Calculated properties

According to r²SCAN, La2Ir5P3 in Ibam, no. 72 has a minimum Ir–P interatomic distance of 2.34 angstrom and a minimum La–Ir interatomic distance of 3.11 angstrom.
At the r²SCAN+U+rVV10 level, Cs3TlMn2I8 in P-3m1, no. 164 shows a minimum Mn–I interatomic distance of 2.64 angstrom, a minimum Tl–I interatomic distance of 3.31 angstrom and a minimum Cs–I interatomic distance of 3.68 angstrom.
At the r²SCAN+rVV10 level, (H3O)Na3(UO2)2(SeO3)4·H2O in P-1, no. 2 shows a minimum H–O interatomic distance of 0.97 angstrom, a minimum Se–O interatomic distance of 1.65 angstrom, a minimum U–O interatomic distance of 1.79 angstrom and a minimum Na–O interatomic distance of 2.34 angstrom.
At the r²SCAN level, Ti2Mn4Al3C3 in C2/c, no. 15 shows a minimum Mn–C interatomic distance of 1.98 angstrom, a minimum Ti–C interatomic distance of 2.12 angstrom and a minimum Mn–Al interatomic distance of 2.64 angstrom.
According to r²SCAN+U+rVV10, Cu2PuBr8 in C2/m, no. 12 has a minimum Cu–Br interatomic distance of 2.37 angstrom, a minimum Br–Br interatomic distance of 2.40 angstrom and a minimum Pu–Br interatomic distance of 2.75 angstrom.
At the r²SCAN level, Cs2BiPaO6 in Fm-3m, no. 225 shows a minimum Bi–O interatomic distance of 2.17 angstrom, a minimum Pa–O interatomic distance of 2.19 angstrom and a minimum Cs–O interatomic distance of 3.08 angstrom.
At the r²SCAN level, HfZr2Ni2Pd2As4 in Pm shows a minimum Ni–As interatomic distance of 2.35 angstrom, a minimum Pd–As interatomic distance of 2.55 angstrom, a minimum Zr–As interatomic distance of 2.66 angstrom and a minimum Hf–As interatomic distance of 2.75 angstrom.
At the r²SCAN level, ScZrIn2 in Cmmm shows a minimum Sc–In interatomic distance of 3.14 angstrom and a minimum Zr–In interatomic distance of 3.14 angstrom.